First-principles data

Crystal, Space group, Method, Result
monoclinic Ag₄Ti₂SeSTe₄, Cm, HISS+SOC, hole mass (harmonic mean over directions) 0.527 m_e
tetragonal K₂AgNbO₄, I4̄, hybrid DFT (HSE06), calculated band gap 3.87 eV